DFT results

At the r2SCAN level, SrN3Cl [P21/m, No. 11] shows an effective mass of electrons of 1.11 mₑ.

According to PBEsol, K5AuO2Te [P4/mmm, No. 123] has an effective mass of electrons of 0.93 mₑ.

According to PBEsol, SrCaAuP [F-43m] has an effective mass of electrons of 0.13 mₑ.

At the r2SCAN level, Mg2PbSiP4 [I-4, No. 82] shows an effective mass of electrons of 0.36 mₑ.